Formula, Case, Method, Remark, Spin density integrated over the atom's Voronoi cell [electrons]
silicon-I, "(Sb_{Si} + V_{Si}) complex, charge 0, spin 1/2, about Cs symmetry, nucleus: Si with 3 Si at 2.36 to 2.50 Å, 3.67 Å from the atom with the most spin, mean of 2 alike", PBEsol on HSE06 geometries, the ground state is unsure, 0.022